Formula & Space group & Method & Transport spin polarisation P$_t$ (negative for minority spin) [%] & Minimum plasma frequency over all directions [eV] & Plasma frequency maximized over polarization directions [eV] & Resistivity–MFP product [10⁻¹⁶ Ω m²] & Resistivity–mean free path product along the most favorable axis [10⁻¹⁶ Ω m²] & Worst-axis ρλ product [10⁻¹⁶ Ω m²] \\
\hline
Zr10ReSb5 & I422 & DFT-r2SCAN & 0.0 & 1.53 & 3.01 & 28.1 & 15.1 & 49.0 \\